DFT results

N2 on Ru(0001) precovered with C7H11 (2,4-dimethylpentadienyl) at 1.3 per nm², 1.59 nm² cell, dmpd: 2,4-dimethylpentadienyl by r²SCAN+rVV10//rev-vdW-DF2 (remark: the same calculation in rev-vdW-DF2 missed its lab check on clean surfaces; the clean surface's cell may differ in width) → E_ads − E_ads(clean surface), positive if weaker -0.01 eV